Simulation summary

TASK predicts that O vacancy with added H near the amorphous HfO2/amorphous Al2O3 interface (in the amorphous Al2O3, 0.1 Å away from interface 1) (remark: one site in one model; a metastable level in HSE06; the passivant doesn't stay bonded at the defect; the same calculation in HSE06 missed its lab check) has a +2/+1 trap level above the valence band edge of amorphous HfO2 of 1.34 eV. rev-vdW-DF2 predicts that the transition state for diffusion of H into the Si-terminated hexagonal MoSi2(10-11) surface (H at 1.4 at./nm², between its strongest binding sites on the surface and within 2.15 Å below it) has a Δr_max (host atoms) of 1.20 angstrom and an energy penalty for host lattice deformation of 0.59 eV. HSE06 gives O on C's site in C in Fd-3m (net spin 0 μB at charge 0 and 1 μB at charge -1) (remark: the spin is unsure; may be a broken-symmetry spin state) a configuration coordinate displacement ΔQ for the 0/-1 transition of 0.55 amu^½ Å and a maximum atomic displacement between charge states 0 and -1 of 0.12 angstrom. PBEsol on r2SCAN geometries gives a Sb-for-Mo substitution (Sb_{Mo}) in Mo3Al in Pm-3n, cubic (Δμ_i ≤ 0 and vacancy E_f ≥ 0 as the only bounds on the rich limits, no limits from other compounds) (remark: not checked against measurements) a defect formation energy of dissolved Sb, Mo-rich chemical potentials, bulk Sb reference of 2.39 eV and a defect formation energy of dissolved Sb, Al-rich chemical potentials, bulk Sb reference of 2.07 eV. HSE06 predicts that a Zn interstitial (Zn_{i}) in antimonselite (Sb2Se3) (remark: a lower state may be missing; this method missed its lab check) has a (2+/0) CTL above the VBM of 0.92 eV and a (2+/0) CTL below the CBM of 0.52 eV. PBEsol on r2SCAN+rVV10 geometries gives a shorted capacitor of polar (Pca21) Hf0.5Zr0.5O2 (001) on Ti-ended TiN(111) and under Nb-ended NbN(111) (8 cation planes thick, ordered alloy, rock-salt TiN and rock-salt NbN strained to fit the film, abrupt single-domain model, polarization counted from cubic fluorite, polarized toward the top interface) (remark: not checked against measurements; an electrode reconstructed; a band edge may be pinned at the Fermi level) an electric field in the film perpendicular to the interfaces (positive in the polarisation direction) of -2.3 MV/cm. PBEsol on HSE06 geometries predicts that a Ru-for-Zn substitution (Ru_{Zn}) in wurtzite ZnO in P63mc, hexagonal (charge 0, spin 2, about Cs symmetry, nucleus: O with 4 Zn at 1.98 to 1.99 Å, 3.11 Å from the atom with the most spin) has a ¹⁷O isotropic hyperfine coupling constant of -5.25 MHz, a ¹⁷O anisotropic hfi parameter (A∥ − a)/2 of -0.88 MHz, a quadrupolar coupling constant χ of oxygen-17 of -0.24 MHz and an atomic spin population (Voronoi partitioning) of 0.023 electrons. ωB97M-V/SMD//B3LYP-D4 predicts that the aqueous cleavage of the Si-O bond of SiF3-OSiH3 (a cluster model of SiO2) by water (helped by F⁻) (3 further explicit waters, etchant at 1 mol/L, an alternative to the lowest path found, associative path) (remark: this method missed its lab check; rough, as a constrained structure stands in for a saddle) has a Gibbs free energy barrier at 25 °C (largest rise from the reactants or any preceding minimum) of 43.9 kJ/mol. HISS gives V_O with NH added, near the amorphous La2O3/amorphous SiO2 interface (in the amorphous La2O3, 1.8 Å away from interface 1) (remark: one site in one model; the passivant doesn't stay bonded at the defect; its depth differs with its charge; not checked against measurements) a NH binding energy referenced to the isolated radical (E_F at the conduction band edge E_C of amorphous La2O3, positive if favorable) of 8.04 eV. r2SCAN gives N on O's site next to Si on Ga's site in InGaZnO4 in P2/m (with its cations ordered, on the O site with 2 Ga + 2 Zn neighbours at a mean 2.03 Å, net spin 0 μB at charge +2 and 1 μB at charge +1, in a metastable form at charge +2) (remark: one charge would lose its carrier to a band) a configuration coordinate displacement ΔQ for the +2/+1 transition of 6.01 amu^½ Å and a maximum atomic displacement between charge states +2 and +1 of 0.62 angstrom. detailed balance with unit sticking on rev-vdW-DF2 gives C2H2 adsorbed on Si-terminated ZrSi2(021) (axes c < a < b) (remark: this method missed its lab check on binding energies) a log10 k_des(200 °C) in s⁻¹ of -9.1, a log10 k_des(300 °C) in s⁻¹ of -4.5 and a log10 k_des(400 °C) in s⁻¹ of -1.3. LAK on r2SCAN geometries gives an O atom (bonded to 1 In and 2 Zn; to 1 In and 3 Zn without the defect; 2.73 Å from the defect) at an O vacancy holding two H (charge 0; as two H on metals; the missing O was bonded to 4 Zn; nearest metals Zn at 1.7 Å, Zn at 2.0 Å, Zn at 2.1 Å, Zn at 2.6 Å and In at 3.1 Å) in amorphous InZnO_x (In/Zn = 1/5) (remark: such values missed their lab check; a learned potential made the glass) a C_Q(¹⁷O) of 4.63 MHz. rev-vdW-DF2 gives CH3CCHC adsorbed on Ir(100) a smallest bond length between C of the adsorbate and Ir of the surface of 1.93 angstrom, a longest C-C bond length in the adsorbate of 1.50 angstrom and a d(C–H) in the adsorbate of 1.10 angstrom. ωB97M-V/SMD//B3LYP-D4 predicts that the Ge-Si oxidation reaction of Ge(OH)F2-SiH3 (a molecular model of SiGe) with aqueous peroxyacetic acid (3 extra explicit H2O, [etchant] = 1 M, multistep oxidation pathway) (remark: this method missed its lab check; no saddle was found, so a constrained structure stands in for it) has an electronic energy of the first transition state relative to the separated reactants (Si-O forms, Ge-Si breaks and 2 H transfers) of -14.8 kJ/mol. r2SCAN+rVV10 predicts that the etch step (*Ge)3GeBr + H2O(g) → (*Ge)3Ge(OH) + HBr(g) (H2O replacing Br) on Ge(111) with one Br bonded to every outermost Ge atom (1.25 nm² supercell) has a bond length of the newly formed Ge–O bond in the product state of 1.78 angstrom. rev-vdW-DF2 gives an ordered monolayer of the carboxylic acid C7HF5O2 (R-COOH → RCOO* + ½ H2, R = pentafluorophenyl) on bare Co(0001) (2.72 molecules per nm², 1 per cell) a mean number of surface anchoring bonds of 2 per molecule and a mean O_ads–Co_surf bond length of 1.96 angstrom. r2SCAN on r2SCAN+rVV10 geometries gives a C atom (bonded to H and 2 O) of intact adsorbed HCOOH on bare GaAs(110) (coverage 0.74 per nm²) a ground-state QTAIM charge of C of 1.63 e. DD-RSH-CAM gives a Ba-for-Zn substitution (Ba_{Zn}) in ordered Mg0.125Zn0.875Se in F-43m, cubic (chemically ordered alloy, 4b site, 4 Se neighbors, mean bond length 2.47 Å) (remark: a charge may not be stable) a most positive stable charge of 2 e. rev-vdW-DF2 gives Cp adsorbed on Al-terminated D023-ZrAl3(110) (remark: this method missed its lab check) a ΔE_form (ref. CH4(g) and H2(g)) of 4.88 eV. r2SCAN+rVV10 gives a short-circuited TiN(111)/Hf0.5Zr0.5O2(001)/TiN(111) capacitor with a polar Pca2_1 film and Ti-terminated electrodes (8 cation planes thick, ordered alloy, at +1% biaxial strain, rock-salt TiN strained to fit the film, abrupt single-domain model, polarization counted from cubic fluorite, planes counted from the interface that the polarization points away from) (remark: not checked against measurements) a DOS at the Fermi level in cation layer 7 of 0.086 per eV per cation and a DOS at the Fermi level in cation layer 8 of 0.32 per eV per cation. r2SCAN+rVV10 predicts that the etch reaction 1/2 Y2O3(s) + 3 HCl(g) + 2 THF(g) → YCl3(THF)2(g) + 1.5 H2O(g) of Y2O3 in its bulk form in Ia-3 has a net reaction energy per atom removed of -1.62 eV. G0W0@ωB97X-D3(BJ)//ωB97X-D3(BJ) predicts that gaseous SO2Br2 (name: dibromodioxosulfur) (remark: not checked against measurements) has a binding energy of occupied level 10 counted down from the HOMO, degenerate levels counted once of 20.8 eV, a binding energy of occupied level 11 counted down from the HOMO, degenerate levels counted once of 25.7 eV, a binding energy of occupied level 12 counted down from the HOMO, degenerate levels counted once of 26.5 eV, a binding energy of occupied level 13 counted down from the HOMO, degenerate levels counted once of 32.5 eV and a binding energy of occupied level 14 counted down from the HOMO, degenerate levels counted once of 35.4 eV. harmonic transition-state theory on r2SCAN+rVV10//rev-vdW-DF2 predicts that the reaction MoOF4* → MoF4* + O* on Mo(110) precovered with 10.7 F per nm² (1.12 nm² cell) (remark: the same calculation in rev-vdW-DF2 missed its lab check on clean surfaces' barriers; the layer has a lower arrangement that the search missed; the layer rearranges into a higher form than its reference, and a lower one may exist; the barrier may be far too high, as the top wasn't joined to the reactant; no saddle, as the path falls straight to the products; may be too fast, as any rise to the separated fragments isn't counted) has a log10 γ (reaction probability per gas-phase collision with the surface, no blocking by the layer, 300 °C) of 0.0. binary-encounter-Bethe (BEB) theory on Hartree-Fock orbitals with an ωB97M-V threshold predicts that gaseous BCl2(iPr-amd) (name: dichloro(N,N'-diisopropylacetamidinato)borane) (remark: not checked against measurements) has a position of the maximum in the electron ionisation cross-section of 76 eV.